With r2SCANh, we obtain for Al2MoO6 (P4_2/mnm) a formation enthalpy of -2.71 eV per atom.
With DFT (r2SCAN), we obtain for Rb2Ti4O9 (C2/m) a formation enthalpy of -3.11 eV per atom.